DFT-r2SCAN run on CdZn3Hg2S5Se in Cm (remark: without LO-TO splitting) finished: top optical phonon = 319 cm-1
DFT-PBEsol run on TlCdSbCl6 in P312 (remark: without LO-TO splitting) finished: top optical phonon = 245 cm-1
PET-OMat-S+D3(BJ) (machine-learned potential) run on AgZn2InSe4 in I-42m, biaxially strained by -4.5% in the (001) plane, cell otherwise fixed (remark: without LO-TO splitting) finished: top optical phonon = 252 cm-1
DFT-PBEsol run on In2Al4P3Sb3 in P3m1 (remark: without LO-TO splitting) finished: top optical phonon = 437 cm-1
DFT-r2SCAN run on MgCdSeS in Pmm2, -1.5% biaxial strain in the (001) plane (remark: without LO-TO splitting) finished: top optical phonon = 279 cm-1
SevenNet-0 (machine-learned potential) run on Sr2MnO3 in Immm, +0.5% uniaxial strain along [010] (remark: without LO-TO splitting) finished: top optical phonon = 425 cm-1
DFT-PBEsol run on V2MoCr in Fm-3m, ε_[110] = +1.5%, uniaxial (remark: without LO-TO splitting) finished: top optical phonon = 307 cm-1
DFT-PBEsol run on SnFe3Ge2 in P6/mmm (remark: without LO-TO splitting) finished: top optical phonon = 314 cm-1
DFT-PBEsol run on Sr2N2Cl in C2/c, (001) biaxial strain, ε = -1% (remark: without LO-TO splitting) finished: top optical phonon = 1297 cm-1
PET-OMat-S (machine-learned potential) run on CdTi2C in R3m (remark: without LO-TO splitting) finished: top optical phonon = 645 cm-1
DFT-PBEsol run on InAl2P3 in Pmn2_1 (remark: without LO-TO splitting) finished: top optical phonon = 444 cm-1
r²SCAN+rVV10 run on PtPdSe4 in P2_1/c, (001) biaxial strain, ε = +3% (remark: without LO-TO splitting) finished: top optical phonon = 251 cm-1
DFT-PBEsol run on Mg5HgS2Se2Te2 in P1 (remark: without LO-TO splitting) finished: top optical phonon = 338 cm-1
DFT-r2SCAN run on GeSe2O6 in P2_1/c (remark: without LO-TO splitting) finished: top optical phonon = 856 cm-1
DFT-HSE06 run on ordered Mg0.2Cd0.8O in I-4, ε_[001] = -1.5%, uniaxial (remark: without LO-TO splitting) finished: top optical phonon = 509 cm-1
DFT-r2SCAN run on Hf2Mn3Ir in R-3m, (11-20) biaxial strain, ε = -3% (remark: not the ground state; without LO-TO splitting) finished: top optical phonon = 376 cm-1
PET-OMAD-S (machine-learned potential) run on In4NAs2Bi in R3m, same cell size and shape as In4NAs2Sb (remark: without LO-TO splitting) finished: top optical phonon = 510 cm-1
DFT-r2SCAN run on Be2CuAlTe4 in I-42m, at 1.5 gigapascals (remark: without LO-TO splitting) finished: top optical phonon = 480 cm-1
DFT-HSE06 run on Zr2PtAl3 in Cmmm (remark: without LO-TO splitting) finished: top optical phonon = 319 cm-1
DFT-PBEsol run on B2 BaTe, biaxially strained by -1.5% in the (001) plane, cell otherwise fixed (remark: without LO-TO splitting) finished: top optical phonon = 80 cm-1
DFT-r2SCAN run on MgY2ZrN4 in I-42m, same cell size and shape as MgIn2ZrN4 (remark: without LO-TO splitting) finished: top optical phonon = 725 cm-1
DFT-PBEsol run on Nb2WC2 in R3m (remark: without LO-TO splitting) finished: top optical phonon = 646 cm-1
DFT-PBEsol run on Cd3ZnS2Te2 in P3m1, at 4.5 GPa (remark: without LO-TO splitting) finished: top optical phonon = 332 cm-1
DFT-r2SCAN run on In5GaP5As in Pmm2 (remark: without LO-TO splitting) finished: top optical phonon = 343 cm-1